r2SCAN run on orthorhombic WFe4 in Fmmm finished: magnetic moment per atom = 1.8 μ_B/atom
rev-vdW-DF2 run on hexagonal RbAlPH in P63mc, -1.5% isotropic strain within the (0001) plane finished: strain energy = 3.327 meV atom⁻¹, mean in-plane stress (negative in compression) = -1.663 GPa
r2SCAN+SOC run on cubic GaSc2Au in Fm-3m finished: volume = 19 Å^3/atom
DD-r2SCANH run on BaHfF6 in R-3m finished: calculated minimum direct energy gap = 12.39 eV
SevenNet-l3i5 (machine-learned potential) run on orthorhombic InGa3SbAs3 in Amm2, external pressure of 1 GPa finished: softest optical mode frequency at q = 0 (negative if unstable) = 51.35 cm-1
LDA run on orthorhombic RuCu3 in Pmmm finished: heat of formation = 0.2 eV per atom
LDA run on trigonal CdClI in P3m1 (remark: without LO-TO splitting) finished: highest-frequency Γ mode without LO–TO splitting = 200 cm-1
SevenNet-l3i5 (machine-learned potential) run on tetragonal TiCoSi in P4/nmm, external pressure of 10 GPa finished: softest optical mode frequency at q = 0 (negative if unstable) = 140.0 cm-1
r2SCAN+D3(BJ) run on monoclinic Sb6S3Se2Te4 in Cm, external pressure of 1.5 GPa (remark: without LO-TO splitting) finished: highest-frequency Γ mode without LO–TO splitting = 252 cm-1
HSE06 run on cubic Laves phase NbCr2, +1.2% uniaxial strain parallel to [110] (remark: doubtful: this method may have relaxed the cell to another structure than the given one) finished: DOS within ~0.2 eV of E_F = 0.479 states/eV per atom, strain energy = -3.658 meV atom⁻¹, uniaxial stress (tension positive) = -5.967 GPa
HSE03 run on hexagonal InCu in P63/mmc finished: volume = 19 Å^3/atom
PBEsol run on hexagonal BaPtZn in P63/mmc finished: heat of formation = -0.6 eV per atom
HSE06 run on cubic lanthanum oxyfluoride in F-43m finished: calculated minimum direct energy gap = 6.666 eV
r2SCAN run on trigonal LiNaHgF6 in P312 (remark: without LO-TO splitting) finished: highest-frequency Γ mode without LO–TO splitting = 425 cm-1
HLE17 run on orthorhombic CoB (cobalt monoboride) in Pnma finished: DOS within ~0.2 eV of E_F = 0.202 states/eV per atom
HSE06 run on orthorhombic Ga2Sb4N3As3 in Pmm2 finished: volume = 20 Å^3/atom
M11 run on orthorhombic Pb2MgSSe2 in Imm2, -0.75% uniaxial strain parallel to [100] finished: calculated electronic band gap = 5.2 eV
PBEsol run on tetragonal Cs2GeCl2Br2 in I4/mmm finished: c13 = 7.80 GPa, c33 = 32.81 GPa, c44 = 3.68 GPa, polycrystalline Poisson's ratio ν (Hill average) = 0.311, longitudinal sound velocity v_l (polycrystalline) = 2.778 km s⁻¹, polycrystalline transverse sound velocity = 1.455 km s⁻¹
r2SCAN-L run on rhombohedral AuIrS2 in R-3m, ε = +2% along [0001], all other strain components zero finished: strain energy = 6.395 meV atom⁻¹, uniaxial stress (tension positive) = 5.540 GPa
PBEsol run on YHfGa6 in P4/mmm finished: bulk elastic modulus = 90 GPa
HSE06 run on Ca3PbSe4 in Pmmm finished: volume = 27 Å^3/atom
HSE03 run on tetragonal Si5CGe4 in I-4m2 finished: volume = 19 Å^3/atom
HSE06 run on hexagonal Zr2InN in P63/mmc, +1.5% uniaxial strain parallel to [0001] finished: calculated electronic band gap = 0.0 eV
PBEsol run on CsCoS2 in Immm finished: DOS within ~0.2 eV of E_F = 0.673 states/eV per atom, spin polarization around the Fermi energy = -33.60 %, arithmetic mean of the Voigt and Reuss shear moduli = 8.50 GPa, modulus of elasticity (Hill average) = 22.75 GPa, largest single-site spin moment (m_max) = 0.455 μ_B, polycrystalline Poisson's ratio ν (Hill average) = 0.338